Simulation summary

TaCo₄Ag (F4̄3m), V_Ta×, supercell size: 24 atoms
functional: HSE06
density of states N(E) averaged over approximately EF ± 0.4 eV: 0.356 states/eV per atom
spin polarization P close to the Fermi level: -18.98 %
net spin magnetisation per cell: 28.01 μB
maximum spin magnetic moment on a single atom: 2.046 μB

Ti₂N₂S (Cmc2₁), (010) face, 11.8-Å-thick slab
functional: optB88-vdW
calculated direct band gap: 1.528 eV

Y₅CN₄ (R3̄m), V_Y× (site 2 of 3), 30-atom supercell, referenced to the pure elements
functional: r2SCAN
formation enthalpy: 8.40 eV

LuZnSn₂ (P4/nmm), (100) face, 4.3-Å-thick slab
functional: LDA
E_vac − EF: 4.29 eV

MnFe₃Ni₆ (P2₁/m)
functional: PET-OMat-S (machine-learned potential)
volume per atom: 11.3 A^3/atom

InSiTe<sub>3</sub> (P-31m), Au-for-Te substitution, 1 out of 18
functional: r2SCAN+rVV10
lattice parameter along the a axis: 7.035 angstrom
lattice parameter c: 7.140 angstrom
average distance from the dopant atom to the nearest neighboring atom: 2.377 angstrom
change in average atomic volume: -1.935 %

InGaAl₄P₂As₄ (C2/m)
functional: optB88-vdW
remark: doubtful: it includes the strain energy of another functional's geometry
energy relative to the composition-weighted average of GaAl₂PAs₂ and InAl₂PAs₂ in their Immm forms: 0.369 meV/atom

TiNbGe (P4/nmm)
functional: PET-OMat-S (machine-learned potential)
formation energy per atom: -0.51 eV/atom

CuSiO₃ (Pmma), Fe_Si, 1/6 substitution
functional: r2SCAN
remark: not the ground state
net spin magnetisation per cell: 10 μB
maximum spin magnetic moment on a single atom: 3.803 μB

FeCoNi₂ (P3̄m1), (101̄0) face, 4.3-Å-thick slab
functional: HSE06
density of states N(E) averaged over approximately EF ± 0.2 eV: 0.306 states/eV per atom
spin polarization P close to the Fermi level: -26.36 %
maximum spin magnetic moment on a single atom: 3.252 μB

SrIn₂N₂ (P6₃/mmc), (112̄0) face, 7.0-Å-thick slab
functional: PBEsol
specific surface energy: 1.11 J/m2

Ni₂Ge (P6₃/mmc), Al_Ni (14-fold site), Al doping level: 4.17%
functional: SCAN
density of states N(E) averaged over approximately EF ± 0.4 eV: 0.518 states/eV per atom

Sr₄CuAg₃Zn₂ (Cm)
functional: MACE-MPA-0 (machine-learned potential)
volume per atom: 27.3 A^3/atom

Cd₆STe₅ (P3m1)
functional: HISS
calculated widest DOS gap near the Fermi level EF: 1.515 eV
calculated HOMO-LUMO energy gap ΔEHL: 1.515 eV

Cd2Si2SbPAs2 (C2)
functional: r2SCAN
transverse sound velocity vt of the polycrystalline aggregate: 2.612 km/s
ΘD (elastic): 297.7 K

ordered YSb₂O₄Br₀.₅Cl₀.₅ (I4/mmm)
functional: HSE06
remark: doubtful: it includes the strain energy of another functional's geometry
formation energy per atom: -2.08 eV/atom

SrThCl₆ (R3̄), (101̄0) face, 7.8-Å-thick slab
functional: PBEsol
conduction band minimum below the vacuum level: 3.71 eV

GaAl₄B₃N₈ (Cm), V_N× (site 2 of 8), 32-atom supercell, referenced to the pure elements
functional: r2SCAN
formation enthalpy: 5.08 eV

AgIn₃ (P6̄m2)
functional: r2SCAN
volume per atom: 23.7 A^3/atom

MoRuGe₄ (P2₁/m)
functional: r2SCAN
lattice parameter along the a axis: 6.307 angstrom
length of lattice vector b: 3.530 angstrom
lattice parameter c: 8.370 angstrom
theoretical density: 8.693 g/cm3
mean nearest-neighbor separation: 2.573 angstrom
angle β between the conventional lattice vectors a and c: 91.54 degrees

Mg₅Ag₆Pb (C2/m)
functional: SG4
density of states N(E) averaged over approximately EF ± 0.4 eV: 0.278 states/eV per atom

Cu₃BiSe₄ (I4̄2m), Sn_Bi, 1/4 substitution
functional: PET-OMAD-S (machine-learned potential)
ΔE_sub: -0.72 eV

Pt₃ZnPb₂ (Cmcm)
functional: r2SCAN
compression modulus: 112 GPa

Sr₂NiPt₅Ga₈ (Imma), dopants far apart
functional: GAM
density of states N(E) averaged over approximately EF ± 0.4 eV: 0.416 states/eV per atom

In5P3As2 (C2), (100) surface, 9.4 Å film
functional: PBEsol
specific surface energy: 0.83 J/m2

Sr₂Cu₂HfSe₅ (C2/m), (010) face, 8.0-Å-thick slab
functional: HSE06
remark: doubtful: it includes the strain energy of another functional's geometry
specific surface energy: 0.44 J/m2

MgZrPtPd (F4̄3m)
functional: LDA
remark: doubtful: it includes the strain energy of another functional's geometry
formation energy per atom: -0.86 eV/atom

ordered HfS₀.₈Se₀.₈Te₀.₄ (Cm), Sb_Se (site 3 of 4), 1/8 substitution
functional: rVV10
ΔE_sub: 2.33 eV

Mg₁₅ReC₂₄ (Cm)
functional: MS1
remark: doubtful: the moment doesn't fit the electron count, so bands are partly filled on this k-mesh
maximum spin magnetic moment on a single atom: 0.366 μB

Cu₂CdSiS₄ (Pmn2₁), Ga_Si, 1/4 substitution
functional: SevenNet-l3i5 (machine-learned potential)
ΔE_sub: 0.20 eV

ScWF₆ (Fm3̄m), Nb_W, 1/4 substitution
functional: BEEF-vdW
remark: doubtful: a missing or small moment may come from starting with too little spin, or none
density of states N(E) averaged over approximately EF ± 0.4 eV: 0.951 states/eV per atom

Hg5Zn2Se2Te5 (Cm), Cd substituting for Hg (site 5 of 5), 1 in 15
functional: r2SCAN50
calculated widest DOS gap near the Fermi level EF: 2.091 eV
calculated HOMO-LUMO energy gap ΔEHL: 2.091 eV